Simulation summary

[DFT-HSE06] Cs2LiGa3F12 (R-3m): calculated VBM–CBM gap = 8.04 eV
[DFT-HSE06] NbNaO2 (P63/mmc): calculated VBM–CBM gap = 2.27 eV
[DFT-HSE06] Ir2SrP2 (P3221): calculated VBM–CBM gap = 0.62 eV
[DFT-HSE06] BiSbOSe2 (P4/nmm): calculated VBM–CBM gap = 0.14 eV
[r2SCAN+U] Rb2Cr2O9As2 (Pnma): calculated VBM–CBM gap = 2.38 eV
[DFT-HSE06] Rb2PtC2O6 (C2/m): calculated VBM–CBM gap = 3.17 eV
[DFT-HSE06] Al2CuO4 (Cm): calculated VBM–CBM gap = 0.55 eV
[DFT-HSE06] HgCsAsO4 (P-1): calculated VBM–CBM gap = 3.50 eV
[r2SCAN+rVV10] KFr4P4 (Cm): calculated VBM–CBM gap = 0.20 eV
[DFT-HSE06] Y8GeSe3S3 (R-3m): calculated VBM–CBM gap = 0.00 eV
[r2SCAN+rVV10] C9H12O4 (P-1): calculated VBM–CBM gap = 3.71 eV
[DFT-HSE06] C6O2F4 (P21/c): calculated VBM–CBM gap = 2.74 eV